{"compound": "Ti6Fe2Co3Ir", "space_group": "I4mm", "system": "(110)-plane biaxial strain: -4.5%", "method": "DFT-r2SCAN", "remark": "doubtful", "E_strain [meV/atom]": 56.10, "mean in-plane stress σ_∥ (positive = tensile) [GPa]": -14.76}
{"compound": "BaSrCrSnO6", "space_group": "F-43m", "system": "-1.5% biaxial strain in the (001) plane", "method": "MACE-MPA-0 (machine-learned potential)", "E_strain [meV/atom]": 1.928, "mean in-plane stress σ_∥ (positive = tensile) [GPa]": -2.477}
{"compound": "Sn2GeSeTe2", "space_group": "P3m1", "system": "(0001) biaxial strain, ε_∥ = -3%, ε_⊥ = 0", "method": "DFT-HSE06", "E_strain [meV/atom]": 18.73, "mean in-plane stress σ_∥ (positive = tensile) [GPa]": -3.647}
{"compound": "zinc-blende AlAs", "space_group": "F-43m", "system": "-2% biaxial strain in the (001) plane", "method": "GFN1-xTB (tight binding)", "E_strain [meV/atom]": 4.532, "mean in-plane stress σ_∥ (positive = tensile) [GPa]": -1.727}